| compound | symmetry | case | method | remark | result |
|---|---|---|---|---|---|
| Mo3Si | Pm-3n | Sb dissolved, element-rich limits at μ_i = μ_i(pure element) or where a vacancy formation energy reaches zero, other compounds neglected | RPBE on r2SCAN geometries | not checked against measurements | equilibrium interstitial diffusion activation energy Q in the Mo-rich limit, measured from its lowest-energy site 9.52 eV; equilibrium interstitial diffusion activation energy Q in the Si-rich limit, measured from its lowest-energy site 8.29 eV |
| bixbyite (Ia-3) In2O3 with a hydroxylated (111) face carrying bridging OH at an areal density of 3.4 nm⁻² | - | reacted SiMe3Cl (split into C3H9Si (on O) and Cl (on In)), 0.56 nm⁻² coverage | r2SCAN on r2SCAN+rVV10 geometries | other products may be lower | adsorption-induced vacuum level shift ΔE_vac (relative to the surface without adsorbate) 0.50 eV |
| a-In–Ga–Zn–O with cation ratio In:Ga:Zn = 1:3:2 | - | metal with a share of the trapped electrons at an O vacancy holding one H (charge -1; with two electrons trapped on metals) | HSE06 on r2SCAN geometries | such values missed their lab check; a learned potential made the glass; some sites may ionize in a larger cell; some sites include a lasting rearrangement of the glass; most sites are probably less stable than at charge +1 | mean abs(C_Q) of ⁶⁷Zn for 11 sites with Zn as that atom 24.7 MHz; minimum absolute nuclear quadrupole coupling constant C_Q of zinc-67 among 11 sites where that atom is zinc 13.1 MHz; maximum magnitude of the ⁶⁷Zn quadrupolar coupling constant C_Q over 11 sites where that atom is Zn 45.9 MHz; 1σ width of the distribution of zinc-67 quadrupolar coupling (C_Q) magnitudes over 11 Zn sites 13.5 MHz; mean absolute value of C_Q(Zn-67) over the 3 sites bonded to 2 O 44.7 MHz; mean absolute value of C_Q(Zn-67) over the 8 sites bonded to 3 O 17.2 MHz |
| isolated In atom on suspended defect-free single-layer 2H-WSe2, strained 2% biaxially in tension | - | - | HSE06+rVV10 on r2SCAN+rVV10 geometries | not checked against measurements | energy barrier for passing through the monolayer from the landing site 4.26 eV |
| Re6/Ag(111) | - | most stable configuration found, no reaction with the surface | DFT (PBEsol) | the same calculation in r2SCAN+rVV10 missed its lab check; rests on an intact structure that is metastable against reacting with the surface | detachment energy of one atom to an isolated adatom 5.04 eV |
| non-crystalline HfO2 on top of a single MoS2 monolayer | - | O atom (bonded to 4 Hf at 2.09 to 2.39 Å; 4.6 Å from the defect's centre; 5.1 Å into the amorphous HfO2 from the other interface) at an O vacancy (charge +2; 4.2 Å into the amorphous HfO2 from the interface) in a stack | HSE06 ΔSCF on HSE06+D3(BJ) geometries | atoms' shifts narrowly missed their lab check; one small model of the interface | core-level shift (CLS) of O 1s from its mean binding energy inside the pristine (defect-free) amorphous HfO2 0.79 eV |
| amorphous oxide of In and Ga in the atomic ratio 1:5 | - | O atom (bonded to 3 Ga at 1.88 to 1.91 Å) (the lower in coupling of 2 such), quenched, defect-free, sample ID 5 | r2SCAN with semicore states | such values missed their lab check; a learned potential made the glass | ¹⁷O QCC (C_Q) 5.86 MHz |
| rhombohedral LaAlO3 | - | Mg_Al-Hf_Al complex, charge 0, atom: Hf with 6 O at 1.98 to 2.03 Å, part of the defect | r2SCAN meta-GGA | - | ground-state q_Bader(Hf) 2.52 e |
| wurtzite AlN alloyed with Mg and Zr at 16.7% and 16.7% of the cation sites, respectively | - | (0001) film under +2% biaxial strain, one quasirandom Al32Mg8Zr8N48 supercell, lowest of the unconstrained polarization-reversal paths found, 48 f.u. reversed | r2SCAN+rVV10 | - | transition-state cell volume normalised by the number of cation sites 23.24 Å^3; transition-state c/a ratio 1.483; calculated bandgap energy (at the transition state) 2.29 eV |
| a-In–Ga–Zn–O with cation ratio In:Ga:Zn = 1:4:1 | - | O atom (neighbours Ga at 1.92 Å (which has 6 O), Ga at 2.04 Å (5 O), In at 2.12 Å (6 O), In at 2.28 Å (6 O)), non-defective cell, melt-quench realization 8, spectrum broadened by 1 eV, photon energies calibrated using the experimental ZnO peak | r2SCAN with half a core hole | not checked against measurements; a learned potential made the glass | O K-edge σ_abs at peak 1 of 2 1.16 Mb; absolute height of the 2nd of 2 peaks in the oxygen K-edge absorption spectrum 1.29 Mb |
| hafnon (HfSiO4) | - | P_Si-F_O complex, charge -1, spin 1/2, about C1 symmetry, nucleus: O with 1 Si at 1.66 Å and 2 Hf at 2.11 to 2.12 Å, 2.71 Å from the atom with the most spin | PBEsol on HSE06 geometries | this charge is never the stable one | ¹⁷O hyperfine coupling (A_xx + A_yy + A_zz)/3 -14.8 MHz; anisotropic part b of the ¹⁷O hyperfine interaction (A∥ = a_iso + 2b) -1.76 MHz; oxygen-17 quadrupole coupling constant (QCC) -2.20 MHz; local spin population from Voronoi analysis 0.013 electrons |
| Pt2Al3 | P-3m1 | off-center O on the Pt site | DFT (PBEsol) | not checked against measurements; a lower pair with a displaced host atom isn't counted | formation energy above that of the most favorable O site, at the Pt-rich extreme where the formation energy of a native defect falls to zero 0.62 eV |
| hexagonal La2O3 | - | H_i-H_i complex, q = 0 | r2SCAN meta-GGA | such values missed their lab check, which had only other elements | La 3d ΔBE (initial state, defective minus perfect crystal, 6-atom average at 2.8 Å from the defect center) 0.08 eV; La 3d ΔBE (initial state, defective minus perfect crystal, 2-atom average at 4.8 Å from the defect center) -0.07 eV |
| reaction between surface-bound HCl and O that leaves OH and Cl adsorbed on a PtSi(011) surface terminated by silicon (axis lengths b < a < c) | - | - | r2SCAN+rVV10//rev-vdW-DF2 | the same calculation in rev-vdW-DF2 missed its lab check; the surface itself rearranges | E_act vs. separately adsorbed reactants 0.33 eV |
| GaF3(01-12) with a single extra GaF3 formula unit | - | reaction Ga* + PMe3(g) → Ga(PMe3)* at the added Ga atom (originally bonded to 6 F), A = 2.01 nm² per surface cell | ωB97M-V//r2SCAN+rVV10 | not checked against measurements; a state may be metastable | reaction energy of the ligand's uptake -1.96 eV |
| quartz-type GeO2 | - | Y_Ge-Al_Ge complex, spin-1/2 center with charge -1 and roughly C1 symmetry | r2SCAN on HSE06 geometries | - | total spin population on the Al atoms -0.01 electrons; total spin population on the Ge atoms 0.00 electrons; total spin population on the O atoms 1.02 electrons; total spin population on the Y atoms 0.00 electrons |
| I* on Si-precovered, Co/Si-terminated CoSi(100) (13.7 Si*/nm²) | - | lateral cell area: 1.17 nm² | rev-vdW-DF2 | this method missed its lab check on clean surfaces | adsorption energy, with more negative values meaning stronger binding -2.66 eV; adsorption energy difference from the bare surface (positive if weaker) 0.05 eV |
| wurtzite GaN | P63mc | In_Ga-F_N complex, charge +1, spin 1/2, about Cs symmetry, nucleus: In with 3 N at 2.12 Å, part of the defect and with the most spin | HSE06 hybrid DFT | this charge is never the stable one | indium-115 quadrupole coupling constant eQV_zz/h 227 MHz; asymmetry of the EFG tensor 0.01; local spin population from Voronoi analysis 0.322 electrons; PAW-sphere s spin population of the atom 0.118 electrons; p-orbital spin population in the atom's PAW sphere 0.114 electrons; atomic d spin population ρ_d (PAW sphere) -0.001 electrons |
| beryllium- and antimony-doped TiO2 anatase (1 Be and 2 Sb in place of titanium in 16 formula units) | - | most favorable arrangement found, P1 symmetry, no external stress | r2SCAN+rVV10 | not checked against measurements | smallest unit cell dimension 3.798 angstrom; intermediate unit-cell length 3.801 angstrom; maximum cell edge length, max(a, b, c) 9.558 angstrom; cell volume per formula unit 34.49 Å^3; maximum displacement from an ideal lattice site 0.88 angstrom |
| Ru diffusion along the coincidence interface of Rh(111) with N-terminated TiN(111) | - | matched at 16:13 surface cells, rotated by 13.9°, TiN strained by -0.4% and -0.4% | DFT (PBEsol) | the same calculation in r2SCAN missed its lab check; an idealized interface | E_a along [-101], with any defect formation energy included 2.44 eV; E_a along [1-21], with any defect formation energy included 2.44 eV |
| rutile SnO2 | - | N_O-In_Sn complex, charge +3, spin 1/2, about C1 symmetry, nucleus: Sn with 6 O at 2.01 to 2.16 Å, 3.18 Å from the atom with the most spin | HSE06 hybrid DFT | the isotropic part lacks core polarization | isotropic component of the tin-119 hyperfine tensor 22.6 MHz; A_dip(¹¹⁹Sn) (A∥ = A_iso + 2A_dip) -1.31 MHz |
| 3-atom Zn cluster on bare NiSi(010), in the setting Pnma, whose b is the shortest axis | - | energetically lowest form found, including reactive binding to the surface | r2SCAN+rVV10 | this method missed its lab check; may include a change of the surface itself; it reacts with the surface, and a lower structure may well be missing; the thin slab distorts; the surface is metastable, as it has a lower form | −E_form per atom of the adsorbed cluster, relative to isolated adatoms (positive = stable) -0.03 eV; ΔE per atom relative to bulk metal -0.36 eV; cluster binding energy per atom with respect to atoms in vacuum (> 0 if bound) 2.04 eV |
| clean (111) surface of iridium | - | surface Ir atom (bonded to 9 Ir, and to Cl of the adsorbate; 0.1 Å above the adsorbate-free surface's top heavy atom; one of 2 alike) beside intact adsorbed InCl3, 0.98 nm⁻² coverage | r2SCAN ΔSCF on r2SCAN+rVV10 geometries | its lab check passed, but had no case like this; at best metastable, as a reacted form is lower | Ir 4f7/2 binding energy (referenced to the Fermi level, calibrated to one measured line) 60.60 eV; Ir 4f7/2 binding energy shift relative to the substrate peak -0.20 eV; initial-state contribution to the Ir 4f7/2 core-level shift relative to the substrate peak -0.25 eV; Ir 4f7/2 final-state shift vs. the substrate line 0.05 eV |
| adsorbed AlHI2 on θ-CuAl2(101) with mixed Al/Cu termination | - | - | rev-vdW-DF2 | this method missed its lab check on binding energies | adsorption free energy in the harmonic approximation at 200 °C and 10 Pa -0.46 eV; adsorption free energy in the harmonic approximation at 300 °C and 10 Pa -0.20 eV; adsorption free energy in the harmonic approximation at 400 °C and 10 Pa 0.06 eV |